With r²SCAN, we obtain for ordered CdTe0.75Se0.25 [Pmm2] a band edge's slope at 300 K (valence edge at a fixed lattice) of 0.18 meV/K, a band edge's zero point shift (valence edge at a fixed lattice) of 24 meV and a band edge's shift at 300 K (valence edge at a fixed lattice) of 68 meV.